Computed values

Compound & Symmetry & System & measured & Method & Computed energy band gap [eV] \\
\hline
InGa2AlAs4 & Pm & - & - & DFT (LDA) & 0.18 \\
ordered MoTe₁.₅S₀.₅ & - & atomically thin sheet & - & HSE06@PBE & 1.53 \\
ordered Ga₀.₅Al₀.₅Te & - & atomically thin sheet & - & PBE0@PBE & 3.19 \\
Al₃As₃Ga₂P₂ & Cm & under biaxial strain of +2.4% in the (001) plane & - & DFT-PBE & 1.25 \\
Al2SeS & Pmn21 & - & - & HSE06@PBE & 2.44 \\
InKP₂S₇ & C2 & -2.25% (001) biaxial strain, out-of-plane dimension fixed & - & DFT (LDA) & 1.84 \\
GeHg₂ & I4₁/amd & - & - & DFT-r2SCAN & 0.00 \\
CrLiS₂ & C2/m & - & - & DFT (LDA) & 0.59 \\
β-gallium nitride & - & - & band gap 3.3 eV (zincblende, 0 K, direct) & DFT-r2SCAN & 2.17 \\
lithium chloride & I4/mmm & - & LiCl (phase not stated): band gap 9.4 eV (minimum gap) & PBE0 & 7.82 \\
CsF₆KSi & F4̄3m & - & - & HSE06@PBE & 9.42 \\
SrSnZr2O6 & P4/mmm & at 4 GPa & - & PBE0@PBE & 4.91 \\
CsKO & F4̄3m & under biaxial strain of +1.6% in the (111) plane & - & DFT (LDA) & 1.76 \\
GeSiAs2Cl2 & C2 & +2.25% biaxial strain in the (001) plane & - & PBE+D3(BJ) & 0.89 \\
GaN₄Y₃ & P3m1 & - & - & DFT-PBE & 0.89 \\
Ti4S4SeTe3 & Pm & - & - & DFT-PBE & 0.00 \\